First-principles data

G0W0 with the Wannier-Mott model (from r2SCAN) run on ZnIn2SnO6 (R3) finished: energy of the lowest direct exciton by G0W0 and the Bethe-Salpeter equation = 3.25 eV
G0W0 with the Bethe-Salpeter equation (from r2SCAN) run on Ca2Ti3O8 (C2/m) finished: energy of the lowest direct exciton by G0W0 and the Bethe-Salpeter equation = 4.27 eV, calculated binding energy of the exciton that the optical gap counts = 0.85 eV
G0W0 with the Wannier-Mott model (from r2SCAN) run on NaNbN2 (R-3m) (remark: with the binding by the Wannier-Mott model) finished: energy of the lowest direct exciton by G0W0 and the Bethe-Salpeter equation = 2.02 eV
G0W0 with the Wannier-Mott model (from r2SCAN) run on Tl2SnO3 (Pnma) (remark: with the binding by the Wannier-Mott model) finished: energy of the lowest direct exciton by G0W0 and the Bethe-Salpeter equation = 2.53 eV
G0W0 with the Wannier-Mott model (from r2SCAN) run on As1 Li1 Mg1 (F-43m, No. 216) finished: energy of the lowest direct exciton by G0W0 and the Bethe-Salpeter equation = 3.01 eV
G0W0 with the Bethe-Salpeter equation (from r2SCAN) run on Ca2AuTaO6 (P21/m) finished: energy of the lowest direct exciton by G0W0 and the Bethe-Salpeter equation = 2.20 eV, calculated binding energy of the exciton that the optical gap counts = 1.02 eV
G0W0 with the Wannier-Mott model (from r2SCAN) run on Ba1 Mg2 Sb2 (P-3m1, No. 164) finished: energy of the lowest direct exciton by G0W0 and the Bethe-Salpeter equation = 2.38 eV
G0W0 with the Wannier-Mott model (from r2SCAN) run on Nowotny–Juza LiZnP (remark: with the binding by the Wannier-Mott model) finished: energy of the lowest direct exciton by G0W0 and the Bethe-Salpeter equation = 2.71 eV
G0W0 with the Wannier-Mott model (from r2SCAN) run on YAlN2 (Pmc21) (remark: with the binding by the Wannier-Mott model) finished: energy of the lowest direct exciton by G0W0 and the Bethe-Salpeter equation = 3.42 eV
G0W0 with the Wannier-Mott model (from r2SCAN) run on Ag1 O6 Sr2 Ta1 (P2_1/m, No. 11) (remark: with the binding by the Wannier-Mott model) finished: energy of the lowest direct exciton by G0W0 and the Bethe-Salpeter equation = 1.31 eV
G0W0 with the Bethe-Salpeter equation (from r2SCAN) run on LiBC4N4 (P-43m) finished: energy of the lowest direct exciton by G0W0 and the Bethe-Salpeter equation = 7.06 eV, calculated binding energy of the exciton that the optical gap counts = 3.94 eV
G0W0 with the Bethe-Salpeter equation (from r2SCAN) run on SrGa2Sb2O7 (R32) finished: energy of the lowest direct exciton by G0W0 and the Bethe-Salpeter equation = 4.75 eV, calculated binding energy of the exciton that the optical gap counts = 0.90 eV
G0W0 with the Bethe-Salpeter equation (from r2SCAN) run on Br4 Cs1 Nb1 S1 (C2, No. 5) finished: energy of the lowest direct exciton by G0W0 and the Bethe-Salpeter equation = 2.36 eV, calculated binding energy of the exciton that the optical gap counts = 1.46 eV
G0W0 with the Wannier-Mott model (from r2SCAN) run on As2 Ge1 Mg1 (I-42d, No. 122) finished: energy of the lowest direct exciton by G0W0 and the Bethe-Salpeter equation = 1.69 eV
G0W0 with the Bethe-Salpeter equation (from r2SCAN) run on TlZnAsO4 (P21) finished: energy of the lowest direct exciton by G0W0 and the Bethe-Salpeter equation = 5.20 eV, calculated binding energy of the exciton that the optical gap counts = 0.64 eV
G0W0 with the Wannier-Mott model (from r2SCAN) run on B4 S7 Sn1 (Pmn2_1, No. 31) (remark: with the binding by the Wannier-Mott model) finished: energy of the lowest direct exciton by G0W0 and the Bethe-Salpeter equation = 3.44 eV
G0W0 with the Wannier-Mott model (from r2SCAN) run on NaTlO2 (R-3m) finished: energy of the lowest direct exciton by G0W0 and the Bethe-Salpeter equation = 1.94 eV
G0W0 with the Bethe-Salpeter equation (from r2SCAN) run on In1 La3 O6 (Cmc2_1, No. 36) finished: energy of the lowest direct exciton by G0W0 and the Bethe-Salpeter equation = 4.37 eV, calculated binding energy of the exciton that the optical gap counts = 0.41 eV
G0W0 with the Bethe-Salpeter equation (from r2SCAN) run on Ba2 O5 Sc2 (Pbam, No. 55) finished: energy of the lowest direct exciton by G0W0 and the Bethe-Salpeter equation = 4.04 eV, calculated binding energy of the exciton that the optical gap counts = 0.68 eV
G0W0 with the Bethe-Salpeter equation (from r2SCAN) run on LiSi2N3 (Cmc21) finished: energy of the lowest direct exciton by G0W0 and the Bethe-Salpeter equation = 7.18 eV, calculated binding energy of the exciton that the optical gap counts = 0.70 eV